LAK on r2SCAN geometries predicts that a Zn atom (bonded to 4 O; 3.55 Å from the defect) at an O vacancy holding one H (charge +1; as H on metal; the missing O was bonded to 4 Zn; nearest metals Zn at 1.6 Å, Zn at 2.0 Å, Zn at 2.1 Å, Zn at 2.9 Å and Zn at 3.5 Å) in a-Ga-Zn-O (cation ratio Ga:Zn = 1:5) (remark: such values missed their lab check; a learned potential made the glass) has a ⁶⁷Zn NMR quadrupolar coupling parameter C_Q of -11.0 MHz. LAK on r2SCAN geometries predicts that a Zn atom (bonded to 3 O; to 4 O without the defect; 1.86 Å from the defect) at an O vacancy (charge 0; the missing O was bonded to 1 Ga and 3 Zn; nearest metals Zn at 1.7 Å, Zn at 1.8 Å, Zn at 1.9 Å, Ga at 3.0 Å and Zn at 3.2 Å) in a-Ga-Zn-O (cation ratio Ga:Zn = 1:2) (remark: such values missed their lab check; a learned potential made the glass; includes a lasting rearrangement of the glass) has a ⁶⁷Zn NMR quadrupolar coupling parameter C_Q of 12.6 MHz. LAK on r2SCAN geometries gives a Zn atom (bonded to 5 O; 3.74 Å from the defect) at interstitial H (charge -1; as H on metal; nearest metals Zn at 1.7 Å, In at 1.9 Å, Zn at 2.7 Å, Zn at 2.8 Å and Zn at 3.0 Å) in a-In-Zn-O (cation ratio In:Zn = 1:5) (remark: such values missed their lab check; a learned potential made the glass; usually not the lowest form at this charge; includes a lasting rearrangement of the glass; the sign means little, as η is near 1) a ⁶⁷Zn NMR quadrupolar coupling parameter C_Q of -11.5 MHz. LAK on r2SCAN geometries gives a Zn atom (bonded to 5 O; 3.60 Å from the defect) at interstitial H (charge +1; as a hydroxyl; nearest metals Zn at 2.5 Å, Zn at 2.5 Å, Zn at 2.7 Å, Zn at 2.7 Å and In at 2.8 Å) in a-In-Zn-O (cation ratio In:Zn = 1:2) (remark: such values missed their lab check; a learned potential made the glass) a ⁶⁷Zn NMR quadrupolar coupling parameter C_Q of -13.5 MHz. HSE06 on r2SCAN geometries gives a Zn atom (neighbours O at 2.00, 2.04 and 2.10 Å; H at 1.64 Å; nearest metal Zn at 2.62 Å; 1.64 Å from the defect) at interstitial H (charge -1; as H on metal; nearest metals Zn at 1.6 Å, Zn at 1.7 Å, Zn at 2.9 Å, Zn at 3.1 Å and Zn at 3.2 Å) in non-crystalline In–Ga–Zn oxide with [In]:[Ga]:[Zn] = 1:3:6 (remark: such values missed their lab check; a learned potential made the glass; usually not the lowest form at this charge; includes a lasting rearrangement of the glass) a ⁶⁷Zn NMR quadrupolar coupling parameter C_Q of -26.4 MHz and a η (EFG) of 0.71. LAK on r2SCAN geometries predicts that a Zn atom (bonded to 4 O at 1.96 to 2.08 Å) (the higher in coupling of 2 such) in a-In-Zn-O (cation ratio In:Zn = 1:3) (defect-free, melt-quenched sample 5) (remark: such values missed their lab check; a learned potential made the glass) has a ⁶⁷Zn NMR quadrupolar coupling parameter C_Q of 21.5 MHz. HSE06 on r2SCAN geometries predicts that a Zn atom (bonded to 4 O; 3.23 Å from the defect) at an O vacancy with one H 4.0 Å away (charge -1; as H on metal; the missing O was bonded to 2 Ga and 2 Zn; the metals nearest to the vacant site are Ga at 1.3 Å, Zn at 1.8 Å, Zn at 2.1 Å, Zn at 3.2 Å and Zn at 3.4 Å) in a-Ga-Zn-O (cation ratio Ga:Zn = 1:1) (remark: such values missed their lab check; a learned potential made the glass; metals trap two of the electrons) has a ⁶⁷Zn NMR quadrupolar coupling parameter C_Q of 20.6 MHz. r²SCAN gives a Zn atom (bonded to 4 O; 3.55 Å from the defect) at an O vacancy holding one H (charge -1; as H on metal; the missing O was bonded to 2 In and 2 Zn; nearest metals Zn at 1.5 Å, In at 1.7 Å, Zn at 2.1 Å, In at 2.5 Å and In at 3.5 Å) in non-crystalline In–Ga–Zn oxide with [In]:[Ga]:[Zn] = 2:1:3 (remark: such values missed their lab check; a learned potential made the glass; it may ionize in a larger cell; metals trap two of the electrons, and in HSE06 such forms are almost never as stable as charge +1) a ⁶⁷Zn NMR quadrupolar coupling parameter C_Q of 26.3 MHz and a η (EFG) of 0.77. r²SCAN predicts that a Zn atom (bonded to 4 O; 2.91 Å from the defect) at an O vacancy with one H 3.7 Å away (charge +1; as H on metal; the missing O was bonded to 3 In and 1 Zn; the metals nearest to the vacant site are Zn at 1.6 Å, In at 2.1 Å, In at 2.6 Å, Zn at 3.0 Å and In at 3.0 Å) in amorphous In-Ga-Zn oxide (In:Ga:Zn = 5:1:3) (remark: such values missed their lab check; a learned potential made the glass) has a ⁶⁷Zn NMR quadrupolar coupling parameter C_Q of -19.4 MHz and a η (EFG) of 0.48. HSE06 on r2SCAN geometries gives a Zn atom (bonded to 4 O; 3.43 Å from the defect) at an O vacancy holding two H (charge 0; as two H on metals; the missing O was bonded to 2 Ga and 2 Zn; nearest metals Zn at 1.7 Å, Ga at 2.0 Å, Ga at 2.2 Å, Zn at 2.4 Å and Zn at 3.5 Å) in a-Ga-Zn-O (cation ratio Ga:Zn = 2:1) (remark: such values missed their lab check; a learned potential made the glass) a ⁶⁷Zn NMR quadrupolar coupling parameter C_Q of 16.7 MHz. LAK on r2SCAN geometries predicts that a Zn atom (bonded to 4 O; 3.46 Å from the defect) at an O vacancy holding two H (charge 0; as two H on metals; the missing O was bonded to 1 In, 1 Ga and 2 Zn; nearest metals Ga at 1.8 Å, Zn at 2.1 Å, In at 2.4 Å, Zn at 2.6 Å and Ga at 3.3 Å) in non-crystalline In–Ga–Zn oxide with [In]:[Ga]:[Zn] = 1:1:4 (remark: such values missed their lab check; a learned potential made the glass) has a ⁶⁷Zn NMR quadrupolar coupling parameter C_Q of -19.9 MHz. r²SCAN gives a Zn atom (bonded to 5 O; to 4 O without the defect; 2.99 Å from the defect) at an O vacancy with one H 4.0 Å away (charge +1; as H on metal; the missing O was bonded to 1 In and 2 Zn; the metals nearest to the vacant site are Zn at 1.8 Å, In at 2.2 Å, Zn at 2.3 Å, In at 2.8 Å and Ga at 3.1 Å) in a-InGaZnO4 (cooling rate 270 K/ps) (remark: such values missed their lab check; a learned potential made the glass; includes a lasting rearrangement of the glass) a ⁶⁷Zn NMR quadrupolar coupling parameter C_Q of -27.9 MHz and a η (EFG) of 0.56. LAK on r2SCAN geometries gives a Zn atom (bonded to 4 O; 3.87 Å from the defect) at an O vacancy (charge 0; the missing O was bonded to 3 In and 1 Zn; nearest metals Zn at 1.8 Å, In at 1.8 Å, In at 2.5 Å, In at 2.7 Å and Zn at 3.8 Å) in a-In-Zn-O (cation ratio In:Zn = 2:1) (remark: such values missed their lab check; a learned potential made the glass) a ⁶⁷Zn NMR quadrupolar coupling parameter C_Q of 24.3 MHz. LAK on r2SCAN geometries gives a Zn atom (bonded to 4 O; to 5 O without the defect; 3.05 Å from the defect) at an O vacancy (charge +2; the missing O was bonded to 1 In, 2 Ga and 1 Zn; nearest metals Ga at 2.1 Å, Ga at 2.3 Å, In at 2.7 Å, Ga at 3.0 Å and Zn at 3.0 Å) in non-crystalline In–Ga–Zn oxide with [In]:[Ga]:[Zn] = 2:1:1 (remark: such values missed their lab check; a learned potential made the glass; includes a lasting rearrangement of the glass) a ⁶⁷Zn NMR quadrupolar coupling parameter C_Q of 29.0 MHz.